Formula & Symmetry & Theory & Length of lattice vector a [Å] & ρ [g/cm^3] & avg. NN distance r$_{NN}$ [Å] & Shortest center-to-vertex distance in the O coordination polyhedron [Å] & Maximum distance from O to its first-shell neighbors [Å] \\
\hline
Sr$_{2}$CaMoO$_{6}$ & Fm-3m & GGA-PBEsol & 8.223 & 4.864 & 2.137 & 1.905 & 1.905 \\